Calculated properties

| formula | symmetry | theory | result |
|---|---|---|---|
| La₂CdRhO₆ | P2₁/c, #14 | r²SCAN | conduction-band effective mass along b 4.1 m_e; effective mass of electrons at an angle of 16° to the crystallographic a axis 7.2 m_e; me* (16° from c*) 29 m_e |
| Nb₁₂VAl₃ | Pmmm, #47 | r²SCAN | mean Bader charge on niobium atoms 0.07 e; mean Bader charge on vanadium atoms 0.10 e; mean Bader charge on aluminum atoms -0.30 e |
| Bi₃Se₂S₂Cl | C2/m, #12 | r2SCAN+rVV10 | minimum Bi–S interatomic distance 2.77 angstrom; minimum Bi–Se interatomic distance 2.81 angstrom; minimum Bi–Cl interatomic distance 3.27 angstrom |
| Ti₆MnAs₂ | P-62m, #189 | r²SCAN | ρλ product along the least favorable axis 42.9 ×10⁻¹⁶ Ω m²; transport spin polarization 33 % |
| PbWO₃(SeO₃) | P-1, #2 | r2SCAN+SOC | VB spin splitting 0.00 meV; linear spin-splitting coefficient for holes 0.00 eV Å; conduction-electron spin splitting 0.00 meV; CB spin-splitting coefficient α 0.00 eV Å |
| IrZn₇ | Fm-3m, #225 | r²SCAN | Fermi-level DOS including spin-orbit effects 0.32 per eV per atom; cohesion energy calculated with SO coupling 2.20 eV atom⁻¹ |
| BaRh₂B₂N | I4/mmm, #139 | r²SCAN | calculated energy gap 0.00 eV |
| Ba8V7O22 | C2/m | r2SCAN+U | electron effective mass mn* (density of states) 5.6 m_e; effective DOS Nc (T = 300 K) 3.3e+20 cm⁻³; energy distance to the next-lowest conduction band with the same spin orientation 0.06 eV; energy offset to the CBM of the other spin channel 0.42 eV; effective hole mass 2.4 m_e; hole density-of-states effective mass 5.8 m_e |
| C₃₆H₂₆Cl₂N₂O₈ | P-1, #2 | r2SCAN+rVV10 | electron effective mass mn* (density of states) 7.1 m_e; effective DOS Nc (T = 300 K) 4.8e+20 cm⁻³; E_CB2 − E_CB1 0.03 eV; effective hole mass 3.0 m_e; hole density-of-states effective mass 4.4 m_e; valence band effective density of states Nv at 300 K 2.3e+20 cm⁻³ |
| BaSbF₅ | Pbcm, #57 | r²SCAN | pressure coefficient of the band gap dE_g/dP -10.3 meV/GPa; calculated change in band gap per unit volumetric strain 0.31 eV; calculated slope of the minimum direct gap vs. ln(V/V0) -0.61 eV; B 29.9 GPa |
| La₃ZnAl | Cmcm, #63 | r²SCAN | number of 3p electrons per aluminum atom in filled states 2.1; barycentre of the filled part of the Al 3p band referenced to the Fermi energy -1.39 eV |
| SbO₂F | Cc, #9 | r²SCAN | non-SOC r2SCAN band gap 2.19 eV |
| TiVO₄ | Pm, #6 | r2SCAN+U | saturation magnetisation μ_0M_s 0.17 T |
| MgC₂O₄ | P2₁/c, #14 | r2SCAN+SOC | VB spin splitting 0.00 meV; linear spin-splitting coefficient for holes 0.00 eV Å; conduction-electron spin splitting 0.00 meV; CB spin-splitting coefficient α 0.00 eV Å |
| Ag₄Zn | I4/mmm, #139 | r²SCAN | imaginary part of the dielectric constant due to interband transitions at 3 eV 2.3; imaginary part of the dielectric constant due to interband transitions at 5 eV 3.7 |
| CuScOSe | P4/nmm, #129 | r2SCAN+SOC | VB spin splitting 0.00 meV; linear spin-splitting coefficient for holes 0.00 eV Å; conduction-electron spin splitting 0.00 meV; CB spin-splitting coefficient α 0.00 eV Å |
| La₃Rh₄P₄ | Immm, #71 | r²SCAN | imaginary part of the dielectric constant due to interband transitions at 3 eV 14; imaginary part of the dielectric constant due to interband transitions at 5 eV 8.7 |
| Ag₃CoBr₂Cl₆ | P-1, #2 | r2SCAN+U | saturation magnetisation μ_0M_s 0.15 T; P(EF) 16 % |
| KNa3Ag2Sb2 | Pm | r2SCAN+rVV10 | splitting of the top two valence bands 0.13 eV |
| LaC₈ | P6/mmm, #191 | r²SCAN | cell volume per atom 11.3 A^3/atom |
| Ag₂CuAlO₄ | P2/m, #10 | r²SCAN | C11 266 GPa; C12 85.5 GPa; C13 85.8 GPa; C22 271 GPa; C23 82.9 GPa; C33 463 GPa |
| FrGdPo₂ | R-3m, #166 | r2SCAN+rVV10 | minimum Gd–Po interatomic distance 3.21 angstrom; minimum Fr–Po interatomic distance 3.91 angstrom |
| C7H5BrO2 | P21/c | r2SCAN+rVV10 | mean Bader charge on carbon atoms 0.21 e; mean Bader charge on hydrogen atoms 0.20 e; mean Bader charge on oxygen atoms -1.21 e; mean Bader charge on bromine atoms -0.05 e |
| La₂Cu₃GaSn₄ | P-4m2, #115 | r²SCAN | Fermi-level DOS including spin-orbit effects 0.24 per eV per atom |
| RbK2ScV2O8 | P-3m1 | r²SCAN | energy above the ground-state hull 0.0 meV/atom; cohesive energy Ec 5.55 eV atom⁻¹; mass density 3.35 g/cm3 |
| Cd3AsI3 | Pm | HSE | calculated lowest direct bandgap 1.85 eV; calculated Eg (with SOC) 1.78 eV; calculated direct gap Eg,dir with spin-orbit coupling included 1.78 eV |
| Ti₂Pd₈Zn | C2/m, #12 | r²SCAN | E_form -0.52 eV atom⁻¹ |
| BiCrIrO₆ | P4₂nm, #102 | r2SCAN+U | calculated energy gap 0.00 eV |
| BaZn2P2 | Pnma | r2SCAN shifted to the HSE06 gap | na(589 nm) 3.97; refractive index for 589 nm light polarised parallel to the b-axis 3.60; index of refraction for c-polarized light (589 nm) 3.96 |
| Ca₅Sb₄ | Cmce, #64 | r2SCAN+rVV10 shifted to the HSE06 gap | zero-frequency electronic refractive index 3.31; ε∞ 11.0; refractive index n (λ = 589 nm) 3.97; long-wavelength refractive-index anisotropy 0.198; birefringence value (Δn) at λ = 589 nm 0.110; lowest photon energy with direct absorption coefficient α_dir ≥ 1 μm⁻¹ 0.82 eV |
| RuSb | Pnma, #62 | r²SCAN | C44 61.4 GPa; C55 81.2 GPa; C66 112 GPa |
| Mg₅Ru | C2/m, #12 | r²SCAN | bare Drude plasma energy 4.48 eV; smallest principal Drude plasma energy ħω_p 3.89 eV; lowest-energy plasmon 11.86 eV; percentage of solar radiation absorbed by an opaque slab 39 %; visible transmittance T_vis at a film thickness of 10 nm 20 %; width of the hyperbolic region 0.00 eV |